Calculated properties

HSE06 hybrid DFT gives a missing silicon atom near the interface of pseudomorphic Si₀.₅Ge₀.₅ on Si(001) (site with 4 bonded Si neighbours, 2.0 Å into Si from interface 1) (remark: one site in one model) a minimum silicon–silicon separation across the vacancy in the -2 charge state of 2.57 angstrom.